First-principles data

[PBEsol+D3(BJ)] hexagonal AgCN (P6mm) (remark: doubtful: it relaxed to a cell whose proportions differ from the given one's by over 8%): lowest optical phonon at the zone centre (negative if imaginary) = 156.9 cm⁻¹
[PBEsol+DMFT] tetragonal Nb3Au2 (I4/mmm): theoretical band gap = 0.00 eV
[HSE] orthorhombic C8H4Cr2O8P2 (Cmce) (remark: doubtful): hole mass (harmonic mean over directions) = 5.229 m_e
[PET-OMat-S (machine-learned potential)] VCo4Ga3 (Cmmm), Cmmm order with 33% unlike pairs: energy relative to the I4/mmm order = 20.47 meV/atom
[DFT-LDA] trigonal ordered Hf0.5Zr0.5MoN2 (P3m1): density of states within about 0.2 eV of the Fermi level = 0.467 states/eV per atom
[SevenNet-0 (machine-learned potential)] rhombohedral Zr4C3O (R-3m): bulk modulus = 227 GPa
[HISS] monoclinic MnSnSe4 (P2/m), spins up-up-down-down: net magnetic moment = 0.00 μB per atom
[optPBE-vdW] triclinic Co2Cu2Ni (P-1), P-1 order with 61% unlike pairs: net magnetic moment = 0.73 μB per atom
[r²SCAN] monoclinic Sc4GeSe3 (P2/c), -2% biaxial strain in the (001) plane: longest distance from Sc to its first shell of neighbours = 2.806 Å, strain normal to the (001) plane = 1.703 %
[PET-MAD-S 1.6 (machine-learned potential)] trigonal RbAgPtF6 (P312) (remark: without LO-TO splitting): highest zone-center phonon frequency = 588 cm⁻¹
[mBEEF] tetragonal Ti6CrWFe4 (I4/mmm) (remark: doubtful: it includes the strain energy of another functional's geometry): formation energy = -0.19 eV per atom
[DFT-LDA] orthorhombic ordered CaZn2Al0.5Ga1.5 (C222): density of states within about 0.2 eV of the Fermi level = 0.320 states/eV per atom
[evGW0@r²SCAN] Au2MgSiS3Se (Cm): theoretical smallest direct gap = 2.521 eV, median energy of the optical transitions = 6.197 eV
[HSE] monoclinic Ca2Si3O8 (C2/m), -1% biaxial strain in the (001) plane: volume = 10.3 Å³ per atom
[HSE] cubic AgBC4N4 (P-43m), at 6 GPa: mean electron effective mass = 2.64 electron masses
[r²SCAN] triclinic MgGa2S2Se2 (P1): hole mass (harmonic mean over directions) = 0.849 m_e, shear modulus (Hill average) = 22.40 GPa, Young's modulus (Hill average) = 56.81 GPa, Poisson's ratio (Hill average) = 0.268, longitudinal speed of sound in a polycrystal = 4.299 km/s